DFT results

Compound	Symmetry	Case	Theory	Remark	Result
hydroxylated m-HfO$_{2}$($\bar{1}$11) slab with 2.3 singly coordinated and 2.3 bridge-bonded OH groups per nm² of surface	-	O atom (in C10H14IrO4; bonded to C and Ir; one of 3 alike) of the adsorbed product of the step O-H* + Ir(acac)3 → O-Ir(acac)2* + Hacac, at a coverage of 0.76/nm²	PBEsol ΔSCF on r2SCAN+rVV10 geometries	not checked against measurements; the product may have lower forms	core-level O 1s binding-energy shift (relative to O bonded to C and Ir in gaseous Ir(acac)3) 0.21 eV
hydroxylated wurtzite ZnO(0001), with 5.6 bridging OH per nm²	-	surface Zn atom (bonded to 4 O; 1.2 Å below the adsorbate-free surface's top heavy atom; one of 3 alike) beside the adsorbed product of the step O-H* + InMe2(dmp) → O-InMe(dmp)* + CH4 (dmp = 3-dimethylaminopropyl), coverage 0.92 per nm²	HSE06 ΔSCF on r2SCAN+rVV10 geometries	its lab check passed, but had no case like this; the slab has an unscreened polarization field; the slab's own field lowers the top's lines by roughly 0.2 eV against the substrate's; the product may have lower forms	ΔE$_{B}$(Zn 2p3/2) relative to the substrate line 0.69 eV
amorphous indium gallium zinc oxide with an atomic ratio of In:Ga:Zn = 1:3:6	-	Zn atom (bonded to 4 O; 3.32 Å from the defect) at an O vacancy holding one H (charge +1; as H on metal; the missing O was bonded to 1 Ga and 2 Zn; nearest metals Zn at 1.8 Å, Ga at 1.8 Å, Ga at 2.8 Å, Zn at 2.9 Å and Zn at 3.4 Å)	LAK on r2SCAN geometries	such values missed their lab check; a learned potential made the glass	C_Q(⁶⁷Zn) 18.2 MHz
HfF4(-111)	-	ligand transfer F* + HCl → Cl* + HF, which hands Cl to a top Hf atom (originally bonded to 6 F), 1.78 nm² cell	r2SCAN+rVV10	not checked against measurements	adsorption energy of the unreacted molecule (negative = exothermic) -0.52 eV; energy of reaction between the separated reactants and the separated products 0.22 eV; energy of the adsorbed product state with respect to the separated reactants -0.23 eV; desorption energy of the product molecule 0.44 eV
tetragonal NbP	#109	freestanding (112) thin film (t = 1.09 nm), 10 atomic layers thick, inequivalent surfaces, Nb-terminated top covered by an ordered fluorine overlayer at 3.4 atoms nm⁻²	r²SCAN	not checked against measurements; magnetic here, unlike the bulk, perhaps spuriously	adsorption energy per F atom relative to ½ F$_{2}$ (negative = bound, no ZPE) -4.92 eV
interstitial F in amorphous In-Ga-Zn oxide (In:Ga:Zn = 5:1:6)	-	at a site where it rests at charge -1 as a fluoride ion, with F bonded to Zn at 2.02 Å, In at 2.05 Å, Fermi level at the conduction band minimum, against ½F2	HSE06 (relaxed in HSE06)	a learned potential made the glass; not checked against measurements; one site in one model	E$_{f}$ (q = -1) -2.97 eV
Cl solute atom in the [001]-tilt Σ5 (310) symmetric grain boundary of bcc W	-	most energetically favourable interstice, solute density of one atom per 0.79 nm²	r²SCAN	this method missed its lab check	segregation energy ΔE$_{seg}$ from a bulk W substitutional site (negative if bound) -1.92 eV
aqueous cleavage of the Si-Si bond of Si(OH)-Si at a corner of a ten-atom cage cut from silicon and capped with H, as on a (111) face (a cluster model of silicon) by F⁻ with NH4⁺	-	associative reaction path, 1 M etchant as a preformed complex, 3 added explicit waters	LC-ωPBE-D3(BJ)/SMD//B3LYP-D4	this method missed its lab check; no saddle was found, so a constrained structure stands in for it	ΔG(separated reactants → TS2) for Si–Si bond cleavage at 25 °C 82.9 kJ mol⁻¹